DFT results

We ran rev-vdW-DF2 on the surface reaction CNH2* → CNH* + H* on the Si-terminated MnP-type RhSi(011) surface (axes b < a < c) and found that its N-H separation at the saddle point for the dissociating bond is 1.52 angstrom, its absolute value of the transition-state imaginary frequency, frozen slab is 917 cm⁻¹, its net adsorbate charge at the transition state from Bader analysis is -0.64 e and its change in forward activation energy on including zero-point energy is -0.23 eV.
When the reaction RuCp2* → Ru(Cp)* + (Cp)* on Ru(0001) precovered with 10.1 H per nm² (1.59 nm² cell) is calculated with RPBE//rev-vdW-DF2 (remark: the search may have missed a lower arrangement of the layer; DFT didn't follow the whole path), the energy of the activated complex relative to the reactant in the gas phase is 2.33 eV.
When C_i in alpha-Al2O3 is calculated with G0W0 from r2SCAN + r2SCAN relaxation energies (remark: a lower state may be missing; the host's gap may be too narrow; not converged with the cell's size; not checked against measurements), the (+2/0) defect level above the top of the valence band is 5.39 eV, the (0/-1) defect level above the top of the valence band is 5.63 eV and the (-1/-2) defect level above the top of the valence band is 6.24 eV.
When the superlattice extrinsic stacking fault on (1 1 1) with displacement vector 1/3[-1 -1 2] on each of two planes in L12 Al3Lu is calculated with RPBE (remark: not checked against measurements), the stacking fault energy is 0.045 J/m².
When a C atom (in C8H26N4Zr; bonded to 3 H and N; one of 8 alike) of reacted Zr(NMe2)4 (turned into C8H26N4Zr (with H2 from the slab, on O)) on 4H-SiC(0001), with one OH on each top Si atom (coverage 1.02 per nm²) is calculated with PBEsol ΔSCF on r2SCAN+rVV10 geometries (remark: not checked against measurements; an idealized termination; other products may be lower), the binding-energy shift of the C 1s photoelectron peak relative to the C site bonded to 3 H and N in the gas-phase TDMAZ precursor is -0.66 eV.
We ran r2SCAN+rVV10//rev-vdW-DF2 on the reaction Ni(iPr-amd)2* → Ni(iPr-amd)* + iPr-amd* on Ni/Si-terminated NiSi(111) (iPr-amd: N,N'-diisopropylacetamidinate) (remark: this method puts whole depositions too far uphill) and found that its reaction energy E_rxn, non-interacting separate adsorbates is -2.86 eV.
We ran r2SCAN+rVV10 on atomic H adsorbed on Ir(111), with a quarter layer of O in fcc hollows (2×2) (adsorbate surface density 0.98 × 10¹⁸ m⁻²) and found that its net charge of the adsorbed species by Bader partitioning is -0.06 e, its ΔΦ is 0.04 eV and its absolute value of the Hirshfeld magnetic moment on the adsorbate is 0.00 μB.
We ran r2SCAN+rVV10 on one He atom on free-standing graphene with a Stone-Wales defect (in the van der Waals well) and found that its vertical distance from the central plane of the sheet is 2.86 angstrom, its lateral distance d_lat to the centre of the defect is 1.72 angstrom, its AIM atomic charge q(He) is 0.00 e, its closest He···C contact distance between guest and sheet is 3.31 angstrom, its maximum displacement of the membrane atoms is 0.01 angstrom and its total magnetic moment μ_tot (spin contribution) is 0.00 μB.
When the Langmuir–Hinshelwood step Al(CH3)(a) + H(a) → Al(a) + CH4(a) on the (211) face of Rh is calculated with optB88-vdW//rev-vdW-DF2 (remark: this method puts whole depositions too far uphill), the reaction energy E_rxn, non-interacting separate adsorbates is 0.18 eV.
When oxygen vacancy near the a-Al2O3/a-InGa3Zn2O8 interface (interface 2, depth 1.9 Å into a-Al2O3, first shell of 2 Al, Fermi energy at the a-InGa3Zn2O8 VBM, molecular O2 as reference) is calculated with r2SCAN meta-GGA (remark: one site in one model; not converged with the cell's size; not checked against measurements), the E^f (q = 0) is 6.00 eV.
When gaseous InMe2(SiCl3)⁺ (doublet, cation of: dimethyl(trichlorosilyl)indium) is calculated with ωB97X-D3(BJ), the zero-point energy is 2.126 eV.
When polar orthorhombic (Pca21) Hf0.5Zr0.5O2 with Sc on 6.25% of the cation sites and compensating vacancies on 1.56% of the O sites (biaxially strained (-3%) (111) film, one Hf15Zr15Sc2O63 special quasi-random supercell, monodomain state, direction 1 the long axis and direction 3 the polar axis, with P measured from fluorite) is calculated with r2SCAN meta-GGA (remark: not checked against measurements), the elastic constant C11 is 421 GPa, the elastic constant C22 is 415 GPa, the elastic constant C33 is 409 GPa, the elastic constant C23 is 145 GPa, the elastic constant C13 is 145 GPa and the elastic constant C12 is 185 GPa.
When the (C_N + O_N) complex in AlN (q = 0) is calculated with r2SCAN meta-GGA, the Bader partial charge q on one nitrogen atom lying 3.8 Å from the defect center is -2.40 e, the ⟨q_Bader⟩ over 2 N atoms at 4.1 Å from the defect centre is -2.40 e, the ⟨q_Bader⟩ over 2 N atoms at 4.4 Å from the defect centre is -2.40 e, the Bader partial charge q on one aluminum atom lying 4.4 Å from the defect center is 2.40 e and the ⟨q_Bader⟩ over 2 N atoms at 4.5 Å from the defect centre is -2.40 e.
We ran r2SCAN+rVV10 on Y-doped wurtzite GaN with Y on 33.3% of cation sites ((0001) film, in-plane biaxial strain -2%, a single quasi-random Ga32Y16N48 configuration) (remark: not checked against measurements) and found that its static dielectric tensor component ε11 = ε22 at constant strain (3 ∥ c) is 11.47 and its static dielectric constant along c at fixed strain is 13.65.
When the reaction chain-C6* → CCCCC* + C* on Si-terminated CoSi2(111) (chain-C6: a chain of bare carbon atoms) is calculated with harmonic transition-state theory on RPBE//rev-vdW-DF2 (remark: the surface itself rearranges; a lower minimum than the products' lies just after the saddle), the lg(k_rev/s⁻¹) at 300 °C, site-normalised, unit coverages is 9.3.
We ran RPBE-D3//r2SCAN+rVV10 on pyridine adsorbed on hydroxylated β-Ga2O3(010), with 5.8 terminal OH and 5.8 bridging OH per nm² (0.73 intact molecules per nm²) (remark: not checked against measurements) and found that its energy of adsorption, negative when adsorption is favorable is -1.13 eV.
When Ar at a vacancy trap on the Ni sublattice of cubic NiAl (space group Pm-3m) (Ar adjacent to 8 Al and 6 Ni, E_f(vacancy) included, reference states: Ar gas for the solute, pure Ni for the removed atom) is calculated with r2SCAN+rVV10 on rescaled r2SCAN geometries (remark: not checked against measurements), the dissolution energy neglecting zero-point vibrations is 8.43 eV and the ΔE_sol (with r2SCAN ZPE correction) is 8.46 eV.
When MoHCp2 adsorbed on Mo(321) is calculated with r2SCAN+rVV10//rev-vdW-DF2 (remark: the same calculation in rev-vdW-DF2 missed its lab check; some starts fell apart, so it may be short-lived), the formation energy E_f with respect to solid molybdenum and gaseous CH4 and H2 is 7.77 eV.
We ran r2SCAN-D4/SMD//B3LYP-D4 with no outer waters and a literature proton hydration energy on the aqueous equilibrium [GeF3(OH)2]⁻ + H2O ⇌ [GeF3(OH)3]²⁻ + H⁺ (remark: the same calculation in ωB97M-V/SMD missed its lab check; the method's mean absolute error on like measurements is 4.0 log units) and found that its dissociation constant (pKa, 25 °C) is 12.8.
When the reaction Zn* + 2 F* + NH3(g) → Zn vacancy + ZnF2(NH3)(g) at a top Zn atom (originally bonded to 5 F) on ZnF2 (110) (1.65 nm² supercell) is calculated with HSE06-D3(BJ)//r2SCAN+rVV10 (remark: not checked against measurements), the net reaction energy per atom removed is 2.66 eV.
We ran ωB97M-V//ωB97X-D3(BJ) on the gas-phase dissociation InMe3(py) → InMe3 + pyridine (py: pyridine) (remark: not checked against measurements) and found that its bond dissociation energy (BDE) at 0 K is 0.73 eV.
We ran ωB97X-D3(BJ) on gaseous SnCl(NH2)⁻ (doublet, anion of: amidochlorotin) and found that its zero-point energy is 0.681 eV, its lowest vibrational frequency in the harmonic approximation is 133 cm⁻¹ and its harmonic wavenumber of the highest-frequency mode is 3587 cm⁻¹.
We ran transition-state theory on rev-vdW-DF2//r2SCAN+rVV10 on the reaction MoO2Cl2 → MoO2Cl* + Cl* at a full inhibitor layer of trichloro(propyl)silane (bound by Si(nPr)Cl3 → SiC3H7Cl2* + Cl*; 1.7 per nm²), less one molecule per cell, on bare TiN(100) (1.78 nm² cell, gas at 10 Pa) (remark: not checked against measurements; its electronic state is in doubt; with estimated vibrations) and found that its Ea(from adsorbed state, 400 °C) in the Arrhenius rate law is 1.12 eV, its log10 of the rate constant from the adsorbed state in s⁻¹ at 400 °C is 4.9, its log10(k_−1/s⁻¹) for the reverse step at 400 °C is 11.1 and its lg(rf / s⁻¹) per site, reverse reaction excluded, T = 400 °C is 4.1.
When the reaction OH(surface) + 1/2 Cl2(g) → Cl(surface) + 1/2 O2(g) + 1/2 H2(g) on hydroxylated MgO(111), with 13.1 bridging OH per nm², after replacing 1.1 OH per nm² by Cl (0.92 nm² cell) is calculated with HSE06//r2SCAN+rVV10 (remark: not checked against measurements), the avg. reaction energy, zero to current coverage is 1.23 eV.
We ran r2SCAN-D4//ωB97X-D3(BJ) on the gas-phase dissociative electron attachment e⁻ + ZrCl3(OiPr) → ZrCl3⁻ + OiPr (remark: not checked against measurements; a ground state's spin is unsure) and found that its thermochemical threshold at 0 K is 3.66 eV.
We ran transition-state theory on PBEsol with r2SCAN+rVV10's prefactor on a single Ru atom adsorbed on monolayer 1T-HfS2 (remark: the same calculation in r2SCAN+rVV10 missed its lab check on barriers; assumes that the spin changes freely along the path) and found that its k_hop per path along the easiest direction (T = 25 °C) is 1.6e-06 s⁻¹, its k_hop per path along the easiest direction (T = 100 °C) is 0.0082 s⁻¹, its k_hop per path along the easiest direction (T = 250 °C) is 140 s⁻¹ and its k_hop per path along the easiest direction (T = 400 °C) is 30000 s⁻¹.
When H2O on fluorinated wurtzite ZnO(10-10) with 11.9 F/nm² (0.75 intact molecules per nm²) is calculated with HSE06-D3//r2SCAN+rVV10 (remark: not checked against measurements; the surface is metastable, as it has a lower form), the energy of adsorption, negative when adsorption is favorable is -0.73 eV.
We ran r2SCAN meta-GGA on an O atom (bonded to 1 In and 2 Ga; 3.48 Å from the defect) at an O vacancy (charge +2; the missing O was bonded to 3 In; nearest metals In at 2.3 Å, In at 2.5 Å, In at 2.7 Å, In at 3.2 Å and Ga at 3.5 Å) in amorphous InGaZnO4 (cooled at 270 K/ps) (remark: not checked against measurements; a learned potential made the glass; without the cell's charged background, about 0.2 eV higher per unit of positive charge; with the core hole its sign may differ) and found that its initial-state oxygen 1s core-electron binding energy minus its mean value in the film without defects is 0.17 eV and its O 1s binding energy shift in the initial-state approximation, relative to the same atom without the defect is -0.12 eV.
We ran rev-vdW-DF2 on the band of the antisymmetric C-H stretch of CH3 bonded to Si (2 modes per cell) at the reacting site after the step SiH3CH3(g) → SiH2CH3* + H* (at the two atoms of one dimer (bare Si and bare Si)) on clean Si(001)-2×1 (2.4 nm² cell) (remark: the product may have lower forms) and found that its intensity-weighted harmonic frequency ΣI_iω_i/ΣI_i is 3015 cm⁻¹.
When F-43m 3C-SiC with Sb impurities filling 6.25% of the C sites (N_Sb = 3.0×10²¹ cm⁻³) (periodic dopants in charge state q = 0, undoped lattice parameters from r2SCAN, w/o SOC) is calculated with r2SCAN meta-GGA (remark: not checked against measurements), the number of conduction electrons per impurity atom is 1.
We ran RPBE//rev-vdW-DF2 on the reaction acac* + NH3* → Hacac* + NH2* on Co(0001) (Hacac: acetylacetone (enol), acac: acetylacetonate) (remark: not checked against measurements) and found that its reaction energy E_rxn, non-interacting separate adsorbates is 0.73 eV.
We ran optB88-vdW//rev-vdW-DF2 on AlH(CH2CHCH2) adsorbed on the Al/Rh termination of RhAl(110) (remark: the same calculation in rev-vdW-DF2 missed its lab check) and found that its formation energy E_f with respect to solid aluminum and gaseous CH4 and H2 is 1.13 eV.